Calculations on the Ag7 O12 Se4 (100) surface (P1, no. 1) (slab: large) with r²SCAN yield a *OCH3 adsorption energy ΔE from r2SCAN of 0.68 eV.